tetragonal Ta5Mo2C8 [I4/mmm, no. 139] was studied in r²SCAN, where its magnetization M equals 0.0 Bohr magnetons per atom.
Within r²SCAN, BaWS4 [I41/a] is found to have a magnetization M of 0.0 Bohr magnetons per atom.
tetragonal CaRu2Ge2 [P4/nmm, no. 129] was studied in r²SCAN, where its magnetization M equals 0.0 Bohr magnetons per atom.
Within r2SCAN+rVV10, monoclinic Li2H3IO6 [P2_1/m, no. 11] is found to have a magnetization M of 0.0 Bohr magnetons per atom.
Within r²SCAN, monoclinic CuSbSe [Cm, no. 8] is found to have a magnetization M of 0.0 Bohr magnetons per atom.
cubic Sr6Si2O9Te [Fm-3m, no. 225] was studied in HSE, where its magnetization M equals 0.0 Bohr magnetons per atom.
Sr2MgMoO6 [I4/m] was studied in r2SCAN+U, where its magnetization M equals 0.0 Bohr magnetons per atom.
Sr5NiPt2Zn2 [Cmcm] was studied in r²SCAN, where its magnetization M equals 0.0 Bohr magnetons per atom.
Within r2SCAN+rVV10, monoclinic LiY2AgTe4 [P2_1, no. 4] is found to have a magnetization M of 0.0 Bohr magnetons per atom.
trigonal Ca2HgSn3As2Se2 [P-3m1, no. 164] was studied in r2SCAN+rVV10, where its magnetization M equals 0.0 Bohr magnetons per atom.
Within HSE, TlBa2NbO6 [R-3] is found to have a magnetization M of 0.0 Bohr magnetons per atom.
trigonal KHf2GeTe2 [P-3m1, no. 164] was studied in r2SCAN+rVV10, where its magnetization M equals 0.0 Bohr magnetons per atom.